First-principles data

compound; system; method; remark; theoretical mean energy of the third-lowest impurity band in the gap (above the valence band edge) [eV]; theoretical bottom of the third-lowest impurity band in the gap (above the valence band edge) [eV]; theoretical top of the third-lowest impurity band in the gap (above the valence band edge) [eV]; filling of the third-lowest impurity band in the gap [%]; share on Pb of the third-lowest impurity band in the gap [%]; share on Pb's neighbors of the third-lowest impurity band in the gap [%]
4H-SiC (P63mc) doped with lead to 1.3×10²¹ cm⁻³ (2.78% of the carbon sites); periodically repeated neutral dopants, h site coordinated by 4 Si, r2SCAN lattice constants of the pristine host, site symmetry 3m, no SOC; r²SCAN; "not checked against measurements; another form is close in energy, and other methods may prefer it"; 1.46; 1.07; 1.77; 100; 32; 21